Calculated properties

| Formula | Symmetry | Case | Functional | Electron effective mass [m_e] | lab value |
|---|---|---|---|---|---|
| stishovite (SiO2) | P42/mnm | at 8 GPa | PBEsol+D3(BJ) | 0.45 | SiO2 (amorphous): electron mass = 0.5 m_e (film, tunnelling effective mass, thermally grown thin oxide, Fowler-Nordheim tunnelling) |